Mn4Zn3GaPb4 [Amm2] by AM05 (remark: not the ground state) -> calculated bandgap 0.0 eV